DFT results

## W2Co3Ni3 (R32), +0.75% biaxial strain in the (0001) plane
r2SCAN meta-GGA results
density of states within about 0.2 eV of the Fermi level: 0.670 states/eV per atom
energy relative to the unstrained cell: 1.744 meV/atom
mean in-plane stress, positive in tension: 3.283 GPa

## Ti₆IrGa₂ (P6̄2m)
MACE-MPA-0 (machine-learned potential) results
lowest optical phonon at the zone centre (negative if imaginary): 71.43 cm⁻¹

## Ti₂SeS (P3̄m1)
GGA-PBEsol results
volume: 15 Å³/atom

## SrMnZn3 (Pm-3m)
HSE06 hybrid DFT results
remark: not the ground state
density of states within about 0.4 eV of the Fermi level: 0.598 states/eV per atom
largest spin moment on one atom: 4.129 μB

## MgCd3S4 (P-4m2)
r2SCAN meta-GGA results
volume: 25 Å³/atom

## Co₂Ir₂CuRu₂ (Pm), on the lattice of Co2Ni2CuRu2
r2SCAN meta-GGA results
calculated band gap: 0.0 eV

## HfTiNi₂Si₂ (R3m), -0.5% biaxial strain in the (0001) plane
GGA-PBEsol results
hole mass (harmonic mean over directions): 0.924 m_e
energy relative to the unstrained cell: 0.821 meV/atom
mean in-plane stress, positive in tension: -1.683 GPa

## KYbBr₃ (Pm3̄m), +1.5% biaxial strain in the (111) plane, other dimensions held
HSE06+BSE results
refractive index at 589 nm with excitons: 1.868